r2SCAN run on amorphous InGaZnO₄ quenched at 270 K/ps, Zn atom (with a share of the trapped electrons; neighbours O at 1.91, 1.94 and 2.07 Å; nearest metal In at 2.66 Å; 1.99 Å from the defect) at an O vacancy holding one H (charge -1; as H on metal; the missing O was bonded to 1 In and 3 Zn; nearest metals In at 1.6 Å, In at 1.8 Å, Zn at 2.0 Å, Zn at 3.6 Å and In at 3.9 Å) (remark: such values missed their lab check; a learned potential made the glass; metals trap two of the electrons, and in HSE06 such forms are almost never as stable as charge +1; includes a lasting rearrangement of the glass; the sign means little, as η is near 1) finished: quadrupole coupling C_Q of ⁶⁷Zn = 15.9 MHz, field-gradient asymmetry η = 1